Relaxed structures from a DFT study of Au on Si's site at the perfect 60° dislocation in Si (Fd-3m)

They can include metastable forms and reference structures, such as a clean host or a free molecule. Learned potentials proposed many of the starting structures, and made any amorphous part.

The defect in the dipole's cell (AuSi575, charge -1), relaxed in r2SCAN:
576
Lattice="18.2425 -18.9558 -1.0481 21.6862 18.9558 0.6063 0 0 15.3992" pbc="T T T"
Si 23.803 -0.406 -0.154
Si 17.622 -2.764 -0.057
Si 25.949 0.417 -0.127
Si 19.838 -16.201 0
Si 22.114 -15.391 0.015
Si 15.47 -3.601 0.005
Si 22.106 -3.555 -0.026
Si 24.32 -2.74 0.001
Si 15.496 -15.439 0.054
Si 15.653 -13.088 0.121
Si 22.286 -13.027 0.066
Si 17.858 -12.25 0.079
Si 24.555 -12.262 0.11
Si 17.898 -9.891 0.1
Si 24.6 -9.87 0.109
Si 20.109 -9.081 0.079
Si 13.493 -6.84 0.139
Si 20.051 -6.718 0.05
Si 26.846 -6.646 0.129
Si 15.636 -5.955 0.083
Si 22.264 -5.921 0.053
Si 11.284 -3.181 0.14
Si 13.538 -9.16 0.165
Si 26.853 -9.072 0.171
Si 29.094 -5.761 0.192
Si 29.101 -3.304 0.153
Si 11.334 -9.893 0.329
Si 31.532 -2.637 0.348
Si 10.878 -0.931 0.327
Si 32.215 -0.325 0.426
Si 9.117 -6.146 0.472
Si 38.793 -0.435 0.502
Si 34.498 0.394 0.5
Si 6.901 -6.788 0.591
Si 9.126 -3.858 0.581
Si 4.963 -2.738 0.748
Si 34.957 2.726 0.712
Si 30.646 3.855 0.794
Si 33.023 6.752 0.862
Si 5.414 -0.403 0.961
Si 7.69 0.316 1.032
Si 1.131 0.419 0.964
Si 30.796 6.131 0.986
Si 8.398 2.622 1.131
Si 28.596 9.857 1.121
Si 29.053 0.856 1.26
Si 10.838 3.29 1.344
Si 10.842 5.743 1.299
Si 26.473 6.732 1.272
Si 13.084 9.055 1.32
Si 26.412 9.08 1.268
Si 24.285 13.068 1.34
Si 17.677 5.907 1.443
Si 24.302 5.931 1.41
Si 13.092 6.631 1.366
Si 19.888 6.705 1.442
Si 19.831 9.067 1.404
Si 15.336 9.855 1.378
Si 22.041 9.876 1.378
Si 15.38 12.247 1.371
Si 22.08 12.235 1.392
Si 17.649 13.012 1.411
Si 24.43 15.423 1.41
Si 15.624 2.722 1.505
Si 17.835 3.542 1.53
Si 17.816 15.376 1.456
Si 20.092 16.184 1.469
Si 22.3 2.736 1.583
Si 28.562 3.049 1.555
Si 24.447 3.58 1.568
Si 13.968 -0.46 1.676
Si 20.53 -0.418 1.746
Si 16.109 0.384 1.671
Si 27.169 -0.344 1.8
Si 22.707 0.397 1.766
Si 18.772 -15.398 1.935
Si 18.751 -3.571 1.884
Si 14.368 -2.811 1.925
Si 20.936 -2.764 1.879
Si 16.54 -16.249 1.953
Si 18.946 -13.04 1.993
Si 21.18 -12.232 1.991
Si 21.226 -9.867 2.003
Si 16.799 -9.101 2.029
Si 23.462 -9.078 2.024
Si 16.735 -6.748 2.008
Si 23.419 -6.701 1.99
Si 18.92 -5.93 1.967
Si 25.653 -5.892 2.032
Si 12.353 -3.908 2.043
Si 25.54 -3.51 1.96
Si 27.787 -2.645 2.025
Si 14.589 -12.269 2.052
Si 14.614 -9.931 2.085
Si 27.976 -9.922 2.115
Si 30.226 -6.625 2.142
Si 12.429 -6.191 2.116
Si 32.51 -5.888 2.244
Si 10.236 -9.165 2.294
Si 32.636 -3.504 2.278
Si 34.973 -2.772 2.341
Si 31.203 0.683 2.28
Si 10.222 -6.863 2.358
Si 35.501 -0.447 2.42
Si 37.764 0.375 2.442
Si 5.851 -5.96 2.539
Si 8.106 -2.949 2.542
Si 5.915 -3.629 2.639
Si 33.912 3.618 2.623
Si 31.673 2.952 2.688
Si 10.831 -0.897 2.773
Si 34.065 5.942 2.757
Si 2.177 -0.396 2.889
Si 4.458 0.417 2.929
Si 8.551 -0.665 2.952
Si 4.96 2.749 2.986
Si 29.712 6.831 2.967
Si 29.694 9.134 3.025
Si 7.3 3.472 3.057
Si 7.426 5.862 3.092
Si 27.547 6.053 3.237
Si 9.71 6.601 3.2
Si 11.96 9.899 3.226
Si 25.315 9.908 3.195
Si 25.336 12.245 3.238
Si 12.146 2.623 3.326
Si 14.284 5.872 3.313
Si 23.194 6.728 3.332
Si 16.475 9.063 3.313
Si 23.133 9.081 3.296
Si 18.712 9.852 3.328
Si 18.758 12.219 3.333
Si 20.994 13.025 3.327
Si 14.395 3.49 3.393
Si 21.009 5.913 3.374
Si 16.518 6.685 3.354
Si 21.165 15.384 3.382
Si 23.403 16.226 3.362
Si 12.679 0.302 3.502
Si 18.988 2.744 3.484
Si 25.529 2.779 3.507
Si 21.169 3.555 3.482
Si 27.599 3.74 3.498
Si 17.215 -0.426 3.64
Si 19.379 0.397 3.641
Si 23.92 -0.401 3.711
Si 26.09 0.471 3.728
Si 19.844 -16.2 3.845
Si 22.105 -3.558 3.825
Si 17.629 -2.769 3.8
Si 15.465 -15.438 3.869
Si 22.114 -15.385 3.862
Si 22.286 -13.023 3.914
Si 17.855 -12.254 3.924
Si 17.895 -9.894 3.947
Si 20.106 -9.084 3.926
Si 20.049 -6.721 3.897
Si 15.638 -5.959 3.938
Si 22.262 -5.924 3.902
Si 15.481 -3.604 3.851
Si 11.208 -2.999 3.853
Si 24.321 -2.748 3.855
Si 15.646 -13.086 3.956
Si 24.553 -12.26 3.957
Si 24.598 -9.87 3.958
Si 13.548 -9.186 4.044
Si 26.851 -9.077 4.021
Si 13.508 -6.875 4.043
Si 26.84 -6.654 3.979
Si 29.089 -5.773 4.042
Si 29.085 -3.327 4.001
Si 11.34 -9.908 4.185
Si 31.505 -2.658 4.189
Si 32.088 -0.329 4.218
Si 9.127 -6.093 4.311
Si 34.421 0.396 4.315
Si 6.911 -6.748 4.435
Si 9.12 -3.793 4.407
Si 38.804 -0.443 4.353
Si 34.908 2.728 4.513
Si 4.988 -2.74 4.613
Si 30.798 3.779 4.739
Si 33.026 6.738 4.72
Si 1.12 0.423 4.806
Si 30.81 6.079 4.844
Si 5.513 -0.415 4.852
Si 7.859 0.295 4.969
Si 8.429 2.629 4.992
Si 28.594 9.899 4.972
Si 26.418 6.872 5.121
Si 26.387 9.179 5.119
Si 10.854 3.297 5.204
Si 10.848 5.747 5.155
Si 13.096 6.632 5.219
Si 13.085 9.055 5.172
Si 15.338 9.851 5.23
Si 22.042 9.878 5.229
Si 15.383 12.241 5.224
Si 22.081 12.238 5.243
Si 24.293 13.059 5.191
Si 17.673 5.905 5.295
Si 24.295 5.944 5.258
Si 19.886 6.704 5.295
Si 19.831 9.068 5.256
Si 17.651 13.004 5.261
Si 17.82 15.366 5.306
Si 24.447 15.418 5.268
Si 20.092 16.179 5.316
Si 15.609 2.723 5.356
Si 22.287 2.748 5.424
Si 28.738 2.965 5.369
Si 17.823 3.538 5.386
Si 24.428 3.588 5.402
Si 13.835 -0.503 5.5
Si 16.003 0.375 5.507
Si 20.548 -0.417 5.575
Si 22.712 0.407 5.578
Si 18.757 -3.573 5.738
Si 20.94 -2.764 5.729
Si 27.249 -0.332 5.713
Si 16.529 -16.243 5.775
Si 18.766 -15.401 5.771
Si 18.944 -13.043 5.84
Si 21.178 -12.235 5.841
Si 23.418 -6.704 5.841
Si 18.929 -5.93 5.819
Si 12.282 -3.737 5.807
Si 25.54 -3.513 5.811
Si 14.371 -2.812 5.763
Si 14.613 -12.282 5.908
Si 14.637 -9.955 5.944
Si 21.224 -9.869 5.853
Si 16.808 -9.098 5.88
Si 23.461 -9.082 5.874
Si 16.746 -6.743 5.859
Si 12.384 -6.062 5.932
Si 25.652 -5.894 5.884
Si 27.788 -2.65 5.877
Si 27.976 -9.919 5.967
Si 30.227 -6.623 5.994
Si 10.244 -9.142 6.133
Si 32.511 -5.884 6.091
Si 32.637 -3.498 6.122
Si 10.216 -6.838 6.196
Si 34.974 -2.769 6.182
Si 35.478 -0.439 6.235
Si 31.388 0.638 6.223
Si 37.755 0.379 6.274
Si 5.867 -5.947 6.398
Si 8.168 -2.944 6.417
Si 29.108 0.858 6.42
Si 5.959 -3.615 6.505
Si 34.028 3.612 6.504
Si 31.84 2.925 6.587
Si 34.093 5.941 6.608
Si 2.152 -0.395 6.72
Si 4.415 0.428 6.74
Si 4.954 2.753 6.83
Si 29.717 6.856 6.793
Si 8.753 -0.718 6.911
Si 7.297 3.486 6.899
Si 7.423 5.871 6.938
Si 29.703 9.156 6.86
Si 27.511 6.187 7.037
Si 27.571 3.906 7.121
Si 9.709 6.606 7.05
Si 23.134 9.089 7.15
Si 11.96 9.901 7.078
Si 25.313 9.929 7.074
Si 25.345 12.263 7.106
Si 12.152 2.594 7.188
Si 14.283 5.866 7.168
Si 21.013 5.915 7.227
Si 16.517 6.682 7.208
Si 23.195 6.736 7.184
Si 16.475 9.061 7.166
Si 18.712 9.851 7.181
Si 18.756 12.217 7.186
Si 20.991 13.023 7.179
Si 21.157 15.382 7.233
Si 23.39 16.223 7.204
Si 18.993 2.745 7.336
Si 25.569 2.795 7.309
Si 14.395 3.482 7.253
Si 21.174 3.556 7.335
Si 12.745 0.278 7.429
Si 17.217 -0.42 7.455
Si 23.828 -0.401 7.542
Si 19.395 0.399 7.47
Si 25.968 0.443 7.542
Si 17.623 -2.761 7.643
Si 19.828 -16.202 7.695
Si 15.533 -15.441 7.736
Si 22.108 -15.393 7.714
Si 15.473 -3.597 7.706
Si 22.106 -3.559 7.675
Si 24.316 -2.739 7.7
Si 15.664 -13.089 7.815
Si 22.283 -13.029 7.766
Si 24.553 -12.264 7.811
Si 17.865 -12.25 7.776
Si 17.901 -9.891 7.798
Si 24.598 -9.872 7.81
Si 20.11 -9.082 7.778
Si 13.5 -6.831 7.837
Si 20.051 -6.72 7.751
Si 26.844 -6.65 7.83
Si 15.642 -5.949 7.782
Si 22.262 -5.923 7.753
Si 11.286 -3.174 7.839
Si 13.551 -9.15 7.863
Si 26.851 -9.074 7.872
Si 29.094 -5.763 7.895
Si 29.099 -3.31 7.853
Si 11.351 -9.879 8.026
Si 31.538 -2.648 8.046
Si 10.878 -0.926 8.027
Si 32.252 -0.349 8.137
Si 9.121 -6.136 8.172
Si 38.787 -0.433 8.207
Si 34.525 0.382 8.203
Si 6.904 -6.772 8.292
Si 9.129 -3.85 8.282
Si 4.962 -2.736 8.449
Si 35.013 2.712 8.377
Si 30.831 3.85 8.537
Si 33.05 6.77 8.556
Si 5.412 -0.402 8.662
Si 7.689 0.317 8.732
Si 1.128 0.416 8.665
Si 30.834 6.134 8.668
Si 8.395 2.623 8.832
Si 28.596 9.877 8.823
Si 29.066 0.915 8.858
Si 28.679 3.17 8.971
Si 10.837 3.29 9.046
Si 10.841 5.744 9.001
Si 26.432 6.846 9.001
Si 13.084 9.057 9.023
Si 26.392 9.159 8.99
Si 24.284 13.07 9.047
Si 17.68 5.908 9.147
Si 24.3 5.942 9.107
Si 13.092 6.632 9.068
Si 19.892 6.706 9.148
Si 19.832 9.068 9.109
Si 15.337 9.856 9.081
Si 22.042 9.877 9.084
Si 15.381 12.249 9.077
Si 22.079 12.236 9.096
Si 17.65 13.013 9.113
Si 24.429 15.424 9.114
Si 15.632 2.725 9.214
Si 17.846 3.545 9.246
Si 24.464 3.591 9.226
Si 17.815 15.379 9.159
Si 20.092 16.186 9.17
Si 22.317 2.75 9.273
Si 13.97 -0.457 9.377
Si 20.542 -0.412 9.442
Si 16.111 0.387 9.372
Si 27.202 -0.284 9.485
Si 22.719 0.408 9.457
Si 18.772 -15.398 9.638
Si 18.756 -3.565 9.584
Si 14.37 -2.807 9.625
Si 20.942 -2.758 9.578
Si 16.542 -16.248 9.658
Si 18.946 -13.039 9.694
Si 14.608 -12.263 9.749
Si 21.18 -12.231 9.692
Si 21.228 -9.864 9.704
Si 16.808 -9.096 9.729
Si 23.464 -9.073 9.724
Si 16.741 -6.743 9.708
Si 23.425 -6.694 9.69
Si 18.925 -5.925 9.668
Si 25.659 -5.878 9.73
Si 12.355 -3.903 9.743
Si 25.55 -3.492 9.655
Si 27.791 -2.603 9.715
Si 14.626 -9.926 9.783
Si 27.975 -9.92 9.817
Si 30.225 -6.62 9.846
Si 12.434 -6.185 9.815
Si 32.509 -5.884 9.95
Si 31.198 0.706 9.947
Si 10.246 -9.156 9.988
Si 32.632 -3.498 9.986
Si 34.97 -2.768 10.045
Si 10.227 -6.856 10.055
Si 35.496 -0.443 10.139
Si 5.851 -5.954 10.242
Si 8.106 -2.946 10.243
Si 37.761 0.377 10.153
Si 5.915 -3.625 10.341
Si 31.864 2.922 10.347
Si 34.05 3.608 10.312
Si 34.093 5.94 10.443
Si 10.831 -0.896 10.474
Si 2.174 -0.394 10.593
Si 4.456 0.417 10.631
Si 29.737 6.838 10.64
Si 8.551 -0.663 10.653
Si 4.953 2.75 10.688
Si 29.707 9.141 10.715
Si 7.295 3.472 10.758
Si 7.424 5.862 10.793
Si 27.637 3.772 10.929
Si 27.56 6.091 10.893
Si 9.709 6.601 10.901
Si 11.959 9.903 10.929
Si 25.31 9.929 10.925
Si 12.146 2.623 11.027
Si 14.284 5.872 11.015
Si 23.204 6.724 11.038
Si 16.476 9.064 11.016
Si 23.137 9.08 11.003
Si 18.712 9.853 11.031
Si 18.758 12.22 11.036
Si 25.333 12.261 10.958
Si 20.993 13.027 11.03
Si 14.395 3.49 11.096
Si 21.019 5.913 11.081
Si 16.519 6.685 11.056
Si 21.164 15.387 11.085
Si 23.402 16.227 11.067
Si 12.68 0.302 11.203
Si 19.027 2.75 11.197
Si 25.581 2.81 11.169
Si 21.224 3.559 11.199
Si 17.222 -0.421 11.339
Si 19.389 0.401 11.339
Si 23.935 -0.382 11.402
Si 26.101 0.505 11.409
Si 22.115 -3.547 11.524
Si 17.633 -2.765 11.499
Si 24.332 -2.729 11.549
Si 19.838 -16.196 11.553
Si 15.486 -15.439 11.593
Si 22.11 -15.383 11.566
Si 22.285 -13.021 11.616
Si 17.858 -12.251 11.628
Si 17.899 -9.891 11.648
Si 20.11 -9.079 11.627
Si 20.055 -6.714 11.597
Si 15.641 -5.955 11.638
Si 22.268 -5.914 11.601
Si 15.485 -3.601 11.551
Si 11.208 -2.998 11.553
Si 15.649 -13.084 11.661
Si 24.553 -12.257 11.658
Si 24.6 -9.866 11.658
Si 13.556 -9.182 11.742
Si 26.852 -9.069 11.721
Si 13.512 -6.871 11.742
Si 26.843 -6.644 11.678
Si 29.087 -5.755 11.743
Si 29.085 -3.299 11.697
Si 11.349 -9.903 11.878
Si 31.497 -2.631 11.892
Si 32.03 -0.285 11.923
Si 9.13 -6.094 12.009
Si 34.392 0.406 12.029
Si 6.913 -6.748 12.134
Si 9.12 -3.794 12.107
Si 38.802 -0.44 12.061
Si 34.94 2.726 12.244
Si 4.987 -2.739 12.315
Si 30.963 3.78 12.334
Si 33.05 6.744 12.404
Si 1.118 0.426 12.511
Si 30.837 6.082 12.514
Si 5.514 -0.414 12.554
Si 7.859 0.295 12.67
Si 8.427 2.629 12.692
Si 28.858 3.078 12.735
Si 28.605 9.897 12.663
Si 26.458 6.833 12.819
Si 26.409 9.158 12.826
Si 10.851 3.297 12.903
Si 10.847 5.747 12.854
Si 13.095 6.632 12.918
Si 13.084 9.056 12.872
Si 15.336 9.853 12.931
Si 22.042 9.876 12.932
Si 15.382 12.243 12.927
Si 22.081 12.237 12.946
Si 24.29 13.065 12.905
Si 17.675 5.903 12.995
Si 24.32 5.94 12.965
Si 19.889 6.702 12.997
Si 19.831 9.066 12.958
Si 17.649 13.008 12.963
Si 17.817 15.37 13.009
Si 24.445 15.422 12.976
Si 20.089 16.182 13.019
Si 15.616 2.722 13.054
Si 22.389 2.763 13.149
Si 17.834 3.536 13.084
Si 24.574 3.6 13.143
Si 13.836 -0.505 13.198
Si 16.005 0.373 13.206
Si 20.556 -0.407 13.272
Si 22.725 0.412 13.273
Si 18.761 -3.567 13.437
Si 20.946 -2.755 13.426
Si 27.242 -0.252 13.421
Si 16.527 -16.242 13.502
Si 18.765 -15.398 13.486
Si 18.944 -13.039 13.544
Si 21.18 -12.23 13.543
Si 23.428 -6.688 13.54
Si 18.932 -5.926 13.518
Si 12.28 -3.74 13.507
Si 25.56 -3.475 13.509
Si 14.369 -2.814 13.462
Si 14.61 -12.279 13.61
Si 14.636 -9.953 13.646
Si 21.229 -9.862 13.554
Si 16.808 -9.096 13.581
Si 23.467 -9.07 13.574
Si 16.747 -6.741 13.559
Si 12.382 -6.067 13.632
Si 25.664 -5.868 13.583
Si 27.812 -2.586 13.581
Si 27.976 -9.917 13.665
Si 30.225 -6.618 13.69
Si 10.246 -9.152 13.828
Si 32.508 -5.875 13.79
Si 32.631 -3.485 13.82
Si 10.213 -6.846 13.895
Si 34.969 -2.762 13.885
Si 35.464 -0.43 13.939
Si 31.321 0.707 13.935
Si 37.746 0.382 13.979
Si 5.869 -5.954 14.098
Si 8.167 -2.948 14.117
Si 5.959 -3.62 14.205
Si 29.026 1.057 14.151
Si 34.012 3.624 14.22
Si 31.808 2.967 14.303
Si 34.085 5.948 14.312
Si 2.155 -0.392 14.421
Si 4.417 0.43 14.441
Si 4.957 2.755 14.53
Si 29.74 6.839 14.468
Si 8.753 -0.722 14.611
Si 7.298 3.488 14.598
Si 7.424 5.872 14.637
Si 29.701 9.15 14.552
Si 27.574 6.059 14.688
Si 9.709 6.608 14.749
Au 27.843 3.678 14.762
Si 23.139 9.082 14.848
Si 11.96 9.905 14.776
Si 25.326 9.902 14.776
Si 25.35 12.246 14.808
Si 12.149 2.591 14.884
Si 14.392 3.479 14.946
Si 14.28 5.864 14.865
Si 21.019 5.911 14.927
Si 16.514 6.68 14.905
Si 23.204 6.728 14.884
Si 16.473 9.059 14.864
Si 18.709 9.85 14.879
Si 18.755 12.216 14.885
Si 20.989 13.023 14.878
Si 21.157 15.382 14.932
Si 23.387 16.23 14.907
Si 19.009 2.744 15.028
Si 21.2 3.552 15.029
Si 12.744 0.275 15.128
Si 25.644 2.78 15.148
Si 17.217 -0.421 15.154
Si 19.396 0.397 15.168
